Simulation summary

CCCHCCF2* → CCCHCCF* + F* on Al/Cu-terminated θ-CuAl2(101)
functional: rev-vdW-DF2
remark: not checked against measurements
reaction energy E_rxn, non-interacting separate adsorbates: -1.42 eV

YAG (Al5Y3O12), Nb(Y) defect
functional: r2SCAN with HSE06 band edges
remark: the carriers may be the host's own; a charge may not be stable
minimum stable charge state: -1 e

bare Pd(111), N atom (bonded to 2 C and Hf, and to Pd of the surface; one of 3 alike) of intact adsorbed HfCp(NMe2)3, coverage 0.95 per nm²
functional: RPBE ΔSCF on r2SCAN+rVV10 geometries
remark: not checked against measurements
core-level N 1s binding-energy shift (relative to N bonded to 2 C and Hf in gaseous HfCp(NMe2)3, a mean over 3 such atoms, after adding the adsorbate-free surface's work function): 0.76 eV

TiCl4 adsorbed on Al-terminated γ-TiAl(110) precovered with 8.8 H per nm², 1.37 nm² cell
functional: rev-vdW-DF2
q_Bader(ads): -1.75 e
ΔΦ_ads: 0.76 eV
upper end of the adsorbate's harmonic vibrational spectrum: 307 cm-1

gaseous Mo(CO)(CNMe), name: carbonyl(methyl isocyanide)molybdenum
functional: G0W0@ωB97X-D3(BJ)//ωB97X-D3(BJ)
remark: not checked against measurements; a ground state's spin is unsure
negative of the energy of occupied level 1 relative to vacuum, counted from the highest, degenerate levels grouped: 6.3 eV
negative of the energy of occupied level 2 relative to vacuum, counted from the highest, degenerate levels grouped: 6.8 eV
negative of the energy of occupied level 3 relative to vacuum, counted from the highest, degenerate levels grouped: 7.0 eV
negative of the energy of occupied level 4 relative to vacuum, counted from the highest, degenerate levels grouped: 7.2 eV
negative of the energy of occupied level 5 relative to vacuum, counted from the highest, degenerate levels grouped: 7.5 eV
negative of the energy of occupied level 6 relative to vacuum, counted from the highest, degenerate levels grouped: 11.8 eV

reaction Ni(iPr-dad)2(g) + Al(CH3)3(g) + 3/2 H2(g) → NiAl(s) + 2 iPr-dad(g) + 3 CH4(g), iPr-dad: 1,4-diisopropyl-1,4-diazabutadiene
functional: r2SCAN+rVV10//rev-vdW-DF2
remark: this method missed its lab check, putting depositions too far uphill
ΔEel for the reaction: -2.59 eV
Gibbs free energy of reaction at 200 °C and 1 bar partial pressure of each gas: -3.49 eV
Gibbs free energy of reaction at 300 °C and 1 bar partial pressure of each gas: -3.71 eV
Gibbs free energy of reaction at 400 °C and 1 bar partial pressure of each gas: -3.92 eV

the gas-phase protolysis Ti(NH2)2CpCl + NH3 → Ti(NH2)3Cp + HCl
functional: PW6B95-D3(BJ)//ωB97X-D3(BJ)
remark: the same calculation in ωB97M-V missed its lab check on activation energies; the saddle lies below the separated products; a lower saddle may exist
activation enthalpy at 298 K relative to the separated reactants on the singlet surface: 96.5 kJ mol⁻¹

V_O defect in the interface region of GeO2 on Ge(001), 1.9 Å into the amorphous GeO2 from interface 1, total charge +1, reaction: Ge-H-Ge → Ge-Ge + H on a nearby anion
functional: r2SCAN + harmonic transition-state theory
remark: one path at one site in one model; only H's modes are counted; no tunnelling; not checked against measurements
H/D KIE for the forward step at 125 °C: 1.9
H/D KIE for the forward step at 400 °C: 1.6

amorphous In-Ga oxide (In:Ga = 1:1), O atom (bonded to 2 In and 1 Ga; 2.60 Å from the defect) at interstitial H (charge -1; as a hydroxyl; nearest metals Ga at 2.3 Å, Ga at 2.6 Å, In at 2.6 Å, Ga at 2.7 Å and In at 2.7 Å)
functional: r2SCAN
remark: not checked against measurements; a learned potential made the glass; metals trap two of the electrons, and in HSE06 such forms are almost never as stable as charge +1; includes a lasting rearrangement of the glass; without the cell's charged background, about 0.2 eV higher per unit of positive charge; with the core hole its sign may differ
initial-state O 1s core-level binding energy shift relative to the O average in the defect-free film: -0.44 eV
O 1s binding energy shift without final-state effects, relative to the same atom in the absence of the defect: -0.08 eV

zinc-blende GaAs (space group F-43m), Zr on Ga's site, charge 0, spin 1/2, about D2 symmetry, nucleus: Zr with 4 As at 2.61 Å, part of the defect and with the most spin
functional: HSE06
remark: hardly checked against measurements for such a metal; much of the isotropic part may be the PAW potential's error; the isotropic part is numerically unsure by about 3 MHz; the orbital term is left out, and may be large; the isotropic part lacks core polarization
isotropic hyperfine parameter a for zirconium-91: 52.6 MHz

CdMg3Te4 (space group #215), Ni(Mg) defect, an ordered alloy
functional: DD-RSH-CAM
remark: spin-orbit coupling matters here, and is left out; less sure for a partly filled d or f shell; this method missed its lab check
acceptor ionization energy (0/1−): 3.19 eV
(0/1−) acceptor level below the conduction band: 0.17 eV

amorphous oxide of In and Ga in the atomic ratio 3:1, O atom (bonded to 2 In and 1 Ga at 1.87 to 2.11 Å), defect-free, quenched sample 6
functional: r2SCAN with semicore states
remark: such values missed their lab check; a learned potential made the glass
nuclear quadrupole coupling constant C_Q of ¹⁷O: 3.48 MHz

In-Ga-Zn oxide (amorphous, 3:1:1 metal atomic ratio), In atom (bonded to 6 O at 2.13 to 2.22 Å), defect-free, quenched sample 7
functional: r2SCAN with semicore states
remark: such values missed their lab check, which had only other elements; a learned potential made the glass
C_Q(¹¹⁵In): -66 MHz

rutile GeO2 (space group P42/mnm), Ta on Ge's site, in its lowest form at each charge
functional: r2SCAN
remark: not checked against measurements
Ω_rel for q = +1 with EF at the valence-band maximum: 7.5 Å^3
charge-state +1 relaxation volume, Fermi level pinned to the conduction band edge: 15.7 Å^3
strain derivative of the defect formation energy, dE_f/dε, for biaxial tension in the (001) plane, q = +1, EF at the VBM: -119 meV/%
strain coefficient of the formation energy for uniaxial stress along [100], tension positive, charge state q = +1, EF = VBM: -31 meV/%

AlTiN2 (space group #141), Va(N)-mediated Sb(N) diffusion, an ordered alloy
functional: PBEsol on r2SCAN geometries
remark: not checked against measurements; activation energies built on it missed their lab check
in-plane migration barrier, (001) plane: 3.47 eV
upper bound on the barrier to 3D long-range migration, Em: 3.65 eV
energy of the highest solute–vacancy exchange transition state above the lowest-energy solute–vacancy pair: 2.34 eV

amorphous InGaZnO4 with an amorphous Al2O3 overlayer, In atom (bonded to 5 O at 2.11 to 2.47 Å and 1 N at 2.17 Å; bonded to the added N; 0.6 Å into the amorphous Al2O3 from the interface) at an O vacancy with added N (charge +4; spin moment 1 μB; 1.5 Å into the amorphous Al2O3 from the interface) in a stack
functional: PBEsol ΔSCF on HSE06 geometries
remark: atoms' shifts narrowly missed their lab check; one small model of the interface; includes a wider rearrangement of the stack; an unsure alignment; atoms move off their sites
In 3d ΔBE, initial-state part (with defect minus without, same atom): 0.67 eV
ΔEB^final(In 3d), screening term only, vs. the same atom without the defect: -0.16 eV

the reaction Ti(N(CH3)2)2(NH)Cl2* + H* → Ti(N(CH3)2)2(NH)Cl* + HCl* on N/Ti-terminated TiN(100)
functional: harmonic transition-state theory on RPBE//rev-vdW-DF2
remark: the path's real top is probably higher; only an estimate, as no saddle converged; a reactant or product has no intact minimum
log10 of the forward rate constant in s⁻¹ at 200 °C, per site at unit coverages: -8.3
log10 of the forward rate constant in s⁻¹ at 300 °C, per site at unit coverages: -4.4
log10 of the forward rate constant in s⁻¹ at 400 °C, per site at unit coverages: -1.7

h-BN (space group #194), Va(N)-Al(B), at the measured lattice, charge 0, spin 1/2, about C2 symmetry, nucleus: N with 3 B at 1.44 to 1.45 Å, 3.78 Å from the atom with the most spin, mean of 2 alike
functional: r2SCAN on HSE06 geometries
CQ(¹⁴N): 0.11 MHz
atomic spin population (Voronoi partitioning): 0.002 electrons

MoN (space group Pnma), F trapped at a vacancy of Mo, F next to 2 Mo and 3 N, host N displaced off the lattice sites
functional: PBEsol on rescaled r2SCAN geometries
remark: not checked against measurements
vacancy trapping energy of interstitial fluorine neglecting zero-point energy (positive when trapping is favorable): 2.50 eV
F–vacancy binding energy (relative to interstitial F, positive for attraction, with r2SCAN ZPE correction): 2.52 eV

monoclinic Ga2O3, In(Ga)-Ca(Ga), charge +1, spin 1, on the Ga site with 6 O at a mean 2.00 Å and the Ga site with 6 O at a mean 2.00 Å, about C1 symmetry, nucleus: O with 2 Ga at 1.90 to 2.07 Å and 1 Ca at 2.31 Å, 3.67 Å from the atom with the most spin
functional: HSE06
isotropic ¹⁷O hyperfine constant A_iso: -27.4 MHz
anisotropic part b of the ¹⁷O hyperfine interaction (A∥ = a_iso + 2b): -62.8 MHz
¹⁷O NQCC: -14.0 MHz
EFG asymmetry (Vxx − Vyy)/Vzz: 0.58
atomic spin population (Voronoi partitioning): 0.846 electrons
l = 0 projected spin population in the atom's PAW sphere: 0.013 electrons

aminated (001) surface of monoclinic HfO2 with 3.8 bridging NH2 and 3.8 bridging OH groups per nm², C atom (in C7H5CoO2; bonded to O and Co, and to N of the surface) of reacted CoCp(CO)2 (turned into C7H7CoNO2 (with NH2 from the slab, on Hf)), coverage 0.95 per nm²
functional: r2SCAN+rVV10
remark: the surface is metastable, as it has a lower form; other products may be lower
length of the C–O bond: 1.31 Å
length of the C–Co bond: 1.84 Å
distance from adsorbate C to the bonded surface N atom: 1.33 Å
vertical distance above the highest heavy atom of the adsorbate-free surface: 1.2 Å

clean (110) surface of molybdenum, Al atom (bonded to 3 N, and to 3 Mo of the surface) of intact adsorbed Al(NMe2)3, coverage 0.89 per nm²
functional: RPBE ΔSCF on r2SCAN+rVV10 geometries
remark: not checked against measurements
core-level Al 2p3/2 binding-energy shift (relative to Al bonded to 3 N in gaseous Al(NMe2)3, after adding the adsorbate-free surface's work function): -0.73 eV

C diffusion in Ir (bulk)
functional: RPBE+D4
remark: the same calculation in r2SCAN missed its lab check
hopping barrier of interstitial C: 1.78 eV

subsurface interstitial N under the Cu(111) surface, the most weakly bound atom of an adsorbed layer of 9.9 N atoms/nm² (5 per cell), with the others left on the surface, most stable site up to 2.15 Å deep
functional: rev-vdW-DF2
remark: this method missed its lab check on pure metals; the layer reconstructs the surface, and other reconstructions may be lower; metastable, as a structure with a displaced host atom lies over 1 eV lower; reference state: metastable, as a structure with two adatoms bonded lies lower
energy relative to the adsorbed state N*: -0.87 eV